{"compound": "Na2PtSe2", "space_group": "Cmc21", "method": "HSE06", "atomic volume [Å³/atom]": 22.8}
{"compound": "ZrNbC2", "space_group": "R3m", "method": "r²SCAN", "calculated density [g/cc]": 6.968, "average nearest-neighbor distance [Å]": 2.282, "a [Å]": 3.206, "unit-cell parameter c [Å]": 16.71, "average distance from the Zr site to its 6 nearest neighbors [Å]": 2.345}
{"compound": "wurtzite BeO", "space_group": "P63mc", "system": "-1% uniaxial strain along [1-100]", "lab value": "unstrained BeO (P63mc): static permittivity 6.7 (at 10 GHz)", "method": "GGA-PBEsol", "low-frequency dielectric constant": 7.0}
{"compound": "hexagonal AlCaIn", "space_group": "P-62m", "method": "TM", "remark": "doubtful: it includes the strain energy of another functional's geometry", "ΔHf [eV atom⁻¹]": -0.27}